DFT results

Calculations on a Zn atom (bonded to 4 O; 2.40 Å from the defect) at interstitial H (charge -1; as a hydroxyl; nearest metals Zn at 2.3 Å, Zn at 2.4 Å, In at 2.5 Å, Zn at 2.8 Å and Zn at 3.1 Å) in amorphous In-Ga-Zn-O (In:Ga:Zn = 1:1:2) with LAK on r2SCAN geometries (remark: such values missed their lab check; a learned potential made the glass; metals trap two of the electrons, and in HSE06 such forms are almost never as stable as charge +1) yield a quadrupole coupling C_Q of ⁶⁷Zn of -16.7 MHz.
Calculations on a surface Mo atom (bonded to 10 Mo, and to N of the adsorbate; 0.1 Å above the adsorbate-free surface's top heavy atom) beside intact adsorbed BuNH2 on clean Mo(110) surface (0.89 nm⁻² coverage) with r2SCAN on r2SCAN+rVV10 geometries yield a Bader charge of Mo (ground state) of 0.20 e and a Bader charge of Mo (with the core hole, counting its charge) of -0.24 e.
With ωB97M-V//r2SCAN+rVV10, we obtain for the reaction Hf* + 4 F* + CH3OH(g) → Hf vacancy + HfF3(OCH3)(g) + HF(g) at a top Hf atom (originally bonded to 6 F) on (100) HfF₄ surface (surface area of 1.52 nm² per cell) (remark: r2SCAN+rVV10 missed its lab check on which materials etch) an overall reaction energy per atom removed of 4.02 eV.
Calculations on the gas-phase reaction GeCl(OH)3 → GeCl(OH)2 + OH with a collision-limit estimate on ωB97M-V//PBE0-D3(BJ) (remark: not checked against measurements) yield a log10 of an upper bound on the high-pressure rate constant in s⁻¹ (200 °C) of -28.2, a log10 of an upper bound on the high-pressure rate constant in s⁻¹ (300 °C) of -20.1 and a log10 of an upper bound on the high-pressure rate constant in s⁻¹ (400 °C) of -14.4.
With r2SCAN+rVV10, we obtain for a free-standing (011) film of 7 cation layers cut from polar orthorhombic (Pca21) HfO2 (polar axis c, bare) (remark: not checked against measurements; it may have no barrier to the lower form; only metastable) a mean bond length of O bound to 2 cations (at the polarization's negative face) of 2.00 Å, a mean Bader charge of O bound to 2 cations (at the polarization's negative face) of -1.25 e, a mean bond length of O bound to 3 cations (at the polarization's negative face) of 2.11 Å and a mean Bader charge of O bound to 3 cations (at the polarization's negative face) of -1.31 e.
Calculations on Si(nPr)Cl3 adsorbed on bare RuO2(110) (not dissociated, surface concentration 0.85E14 cm-2) with rev-vdW-DF2 (remark: at best metastable, as a reacted form is lower in r2SCAN+rVV10) yield a shortest bond from adsorbate Cl to surface Ru of 2.57 Å.
With DFT-r2SCAN, we obtain for a free-standing 1.73 nm thick (0001) film of Os (osmium) (P6₃/mmc, No. 194) (8 monolayers, 300 K, transport along [112̄0]) (remark: not checked against measurements) a ballistic conductance per width of 29.5 G₀/nm, a ballistic conductance per cross-sectional area of 1.32 ×10¹⁵ S/m², a ratio to the bulk's ballistic conductance per area of 1.13 and a ratio to the bulk's conductivity (at the same constant relaxation time) of 1.01.
With r2SCAN+rVV10, we obtain for Ni_5/NiAl(110) (clean surface) (putative global minimum, unreacted with the surface) (remark: this method missed its lab check) a binding energy per atom against isolated adatoms (positive if bound) of 0.38 eV, an energy per atom relative to the bulk metal of 0.82 eV, a binding energy per atom against free atoms (positive if bound) of 4.03 eV and an energy to split into adsorbed clusters of 3 and 2 atoms of 0.92 eV.